Calculated properties

According to HSE, a N–vacancy defect pair (N_O–V_O) in C-type Y2O3 (charge +2, spin 1/2, about C1 symmetry, nucleus: Y with 4 O at 2.16 to 2.24 Å and 1 N at 2.21 Å, 2.21 Å from the atom with the most spin) (remark: the isotropic part lacks core polarization) has an isotropic hyperfine constant a of yttrium-89 of -27.4 MHz and an Y-89 axial HFCC b (A∥ = a_iso + 2b) of -7.63 MHz.